Computed values

Within rev-vdW-DF2, cyclo-C(CH$_{3}$)(NCH$_{3}$)N(CH$_{3}$)Si adsorbed on Ru(10$\bar{1}$1) (remark: a pose with a barely broken bond is lower; some starts fell apart, so it may be short-lived) is found to have a net atoms-in-molecules (AIM) charge of the adsorbate of 0.00 e, a ΔΦ (after minus before adsorption) at one adsorbate per 0.93 nm² of -1.07 eV and a highest unscaled harmonic adsorbate frequency ω$_{max}$ of 3009 1/cm. Mo(CH3NCH2)(N(CH3)2) adsorbed on Mo(110) was studied in rev-vdW-DF2, where its net atoms-in-molecules (AIM) charge of the adsorbate equals -0.91 e, its ΔΦ (after minus before adsorption) at one adsorbate per 1.12 nm² equals -1.11 eV and its highest unscaled harmonic adsorbate frequency ω$_{max}$ equals 2999 1/cm.